First-principles data

Within DFT-r2SCAN, triclinic AgAu$_4$Pd$_7$ in P-1, No. 2 is found to have a μ_0M_s of 0.024 T and a spin polarization at the Fermi level of -20 %.
orthorhombic GaNSbSc$_4$ in Cmcm, No. 63 was studied in DFT-r2SCAN, where its μ_0M_s equals 0.068 T and its spin polarization at the Fermi level equals 37 %.